First-principles data

amorphous InGaZnO_x (In/Ga/Zn molar ratio 1/3/6), O atom (bonded to 2 Ga and 2 Zn; to 1 Ga and 2 Zn without the defect; 2.74 Å from the defect) at an O vacancy with one H 2.5 Å away (charge -1; as H on metal; the missing O was bonded to 1 Ga and 2 Zn; the metals nearest to the vacant site are Zn at 1.3 Å, Ga at 1.7 Å, Ga at 2.8 Å, Zn at 2.9 Å and Zn at 3.4 Å) by HSE06 on r²SCAN geometries (remark: such values missed their lab check; a learned potential made the glass; metals trap two of the electrons, and in HSE06 such forms are almost never as stable as charge +1) => quadrupole coupling C_Q of ¹⁷O -2.29 MHz
amorphous Ga-Zn oxide (Ga:Zn = 2:1), O atom (bonded to 3 Zn; to 1 Ga and 3 Zn without the defect; 2.87 Å from the defect) at an O vacancy with one H 3.0 Å away (charge -1; as H on metal; the missing O was bonded to 2 Ga and 2 Zn; the metals nearest to the vacant site are Ga at 1.1 Å, Ga at 1.7 Å, Zn at 2.5 Å, Ga at 3.2 Å and Zn at 3.4 Å) by HSE06 on r²SCAN geometries (remark: such values missed their lab check; a learned potential made the glass; metals trap two of the electrons; includes a lasting rearrangement of the glass) => quadrupole coupling C_Q of ¹⁷O 4.12 MHz
HfZrO4 (space group Pc), Cr on Hf's site, polar orthorhombic phase, Hf and Zr in alternate (001) planes, charge 0, spin 1, about C1 symmetry, nucleus: O with 1 Cr at 2.12 Å, 2 Zr at 2.14 to 2.34 Å and 1 Hf at 2.25 Å, 2.12 Å from the atom with the most spin by DFT-HSE06 => isotropic ¹⁷O hyperfine coupling a 2.22 MHz, axial ¹⁷O hyperfine coupling b (A∥ = a + 2b) 1.49 MHz, quadrupole coupling eQVzz/h of ¹⁷O -1.80 MHz, field-gradient asymmetry η 0.71, net spin on the atom (in its Voronoi cell) 0.004 electrons, net s spin on the atom (in its PAW sphere) -0.001 electrons
MoP (space group P-6m2), Hf on Mo's site by RPBE on r²SCAN geometries (remark: not checked against measurements) => solution energy (against bulk Hf and bulk Mo) -0.53 eV
non-crystalline TiSi2O6, one Ne atom, at one cell's bottleneck, in a ring of 3 Ti, 4 Si and 7 O atoms, centred 2.22 Å from the nearest atom of the undisturbed glass, closest contact Ne to O 2.40 Å by rev-vdW-DF2 on r²SCAN+rVV10 geometries (remark: not checked against measurements; a learned potential made the glass; counted from a lower form of the glass) => barrier to diffusion (highest point of the easiest path through the glass, relative to the lowest site) 0.65 eV
reaction in water of the NH2O⁻ anion with the silicon nitride model compound Si(NHSiH3)3-NH2 to break the Si–N bond, associative pathway, 3 additional explicit waters, etchant concentration 1 mol/L by PBE0-D3(BJ)/SMD//B3LYP-D4 (remark: this method missed its lab check) => Gibbs energy of the reactant complex relative to the separated reactants (25 °C) 5.4 kJ/mol, Gibbs energy of the first transition state relative to the separated reactants (Si-O forms and H transfer, 25 °C) 60.1 kJ/mol, Gibbs energy of the first intermediate relative to the separated reactants (adduct, 25 °C) 29.6 kJ/mol, Gibbs energy of the second transition state relative to the separated reactants (H transfer, 25 °C) 35.6 kJ/mol, Gibbs energy of the second intermediate relative to the separated reactants (adduct, 25 °C) 6.8 kJ/mol
surface-hydroxylated m-ZrO2(-111) (4.5 OH_br/nm²), N atom (in C6H17HfN2O; bonded to 2 C and Hf) of the adsorbed product of the step O-Hf(NEtMe)3* + H2O → O-Hf(NEtMe)2(OH)* + HNEtMe (earlier: Hf(NEtMe)4 binds at O-H and loses NEtMe as HNEtMe), at a coverage of 0.75/nm² by PBEsol ΔSCF on r²SCAN+rVV10 geometries (remark: its lab check passed, but had no case like this; the product may have lower forms) => core-level N 1s binding energy (from the vacuum level of the adsorbate-free surface, calibrated to one measured line) 402.41 eV
o-HfO2 (space group #29), yttrium substituting for hafnium complexed with a vacancy on the oxygen sublattice (Y_Hf–V_O), most stable configuration of each charge state by DFT-HSE06 (remark: not checked against measurements) => lowest principal value of the elastic dipole (positive if it expands the crystal) (charge -1, Fermi level at the valence band top) 3.9 eV, middle principal value of the elastic dipole (positive if it expands the crystal) (charge -1, Fermi level at the valence band top) 6.6 eV, highest principal value of the elastic dipole (positive if it expands the crystal) (charge -1, Fermi level at the valence band top) 10.1 eV
anatase TiO2, interstitial bromine (Br_i), at the global minimum of its migration energy profile by DFT-PBEsol (remark: not checked against measurements) => relaxation volume (charge -1, Fermi level at the valence band top) 19.2 Å³, relaxation volume (charge -1, Fermi level at the conduction band bottom) 20.4 Å³
Y/H co-substituted polar orthorhombic Hf0.5Zr0.5O2, Y at 6.25% of the cation sublattice and H at 3.12% of the anion sublattice, fully relaxed, single Hf15Zr15Y2O62H2 SQS by DFT-PBEsol => mean static permittivity (at fixed strain) 23.9, static permittivity along the long axis a (at fixed strain) 20.8, static permittivity along b (at fixed strain) 25.7, static permittivity along the polar axis c (at fixed strain) 25.3
bare, unpassivated (001) surface of the C54 polymorph of TiSi2, N atom (bonded to 2 C and Ta) of intact adsorbed Ta(NtBu)(NEt2)3, at a coverage of 0.64/nm² by r²SCAN+rVV10 (remark: the thin slab distorts; the surface is metastable, as it has a lower form; partly dissociated, with a bond stretched by over 18%; at best metastable, as a reacted form is lower; a bond of the surface opens) => bond length N-C 1.47 Å, bond length N-Ta 2.04 Å, height above the adsorbate-free surface's top heavy atom 4.1 Å
reconstructed amorphous Al2O3 with F, recoil ejection of AlF from the surface, collective outward-normal kick to AlF including bridging ligands, 4 Al-O, 1 Al-F and 1 F-Al surface bonds, Al 2.99 Å below the highest atom, 1.11 nm² cell, 0 K by r²SCAN molecular dynamics (remark: not checked against measurements; a learned potential made the glass) => outward kinetic energy left to the AlF2 once it has escaped (estimated after a recoil of 21.05 eV) 2.32 eV, outward kinetic energy left to the AlF once it has escaped (estimated after a recoil of 23.88 eV) 4.85 eV
otherwise unpassivated AlAs(110) surface, reaction H2(g) + Cl* → H* + HCl(g) (exchange with a surface group; the molecule's H atom bonds to the surface group's Cl atom, and the rest of the molecule stays on the surface) at a surface Al atom, neighbouring As site occupied by H, cell area 1.36 nm² by HSE06-D3(BJ)//r²SCAN+rVV10 (remark: not checked against measurements) => adsorption energy before reaction (negative if bound) -0.20 eV, reaction energy (from the separated reactants to the separated products) 1.57 eV
wurtzite BeO, fluorine substituting for oxygen complexed with a vacancy on the beryllium sublattice (F_O–V_Be), charge -1, atom: O with 3 Be at 1.54 to 1.55 Å, 1.8 Å from the defect by r²SCAN ΔSCF (remark: such values missed their lab check) => core-level O 1s binding-energy shift (relative to the perfect crystal) -2.20 eV, initial-state part of the O 1s shift (relative to the perfect crystal) -2.29 eV, final-state (screening) part of the O 1s shift (relative to the perfect crystal) 0.09 eV
O vacancy with added H and F near the a-Al2O3/a-SiO2 interface, z = 1.2 Å into amorphous Al2O3, with z = 0 at interface 1 by DFT-r2SCAN (remark: one site in one model; a nearby site is lower; a lower state of another sort isn't counted; includes a wider rearrangement of the stack; a lower structure may be missing; not checked against measurements) => binding energy (positive if bound) relative to a free H atom and a free F atom (charge +2 before and after) 8.37 eV, binding energy (positive if bound) relative to a free H atom and a free F atom (Fermi level at the VBM of amorphous Al2O3) 8.37 eV, binding energy (positive if bound) relative to a free H atom and a free F atom (Fermi level at mid-gap of amorphous Al2O3) 9.28 eV
an extra Pd atom in amorphous HfO2, charge +2, Fermi level at mid-gap, mean over cells' lowest sites by PBEsol on r²SCAN geometries (remark: not checked against measurements; a learned potential made the glass; the glass settled further in some cells) => solution energy (against bulk Pd) 2.38 eV, solution energy (against a free Pd atom) -2.06 eV